Calculated properties

## C2H2N6 [P2_1/c]
r2SCAN + SOC results
VB spin splitting: 0.00 meV
spin-splitting coefficient α_VB: 0.00 eV Å
spin splitting Δ_CB: 0.00 meV
CB spin-splitting coefficient α: 0.00 eV Å

## K3Sr(CO3)(PO4) [P2_1/m]
r2SCAN results
m_h at 12° to [100]: 11 m0
hole effective mass along b: 33 m0
hole effective mass at 12° from the c* axis: 34 m0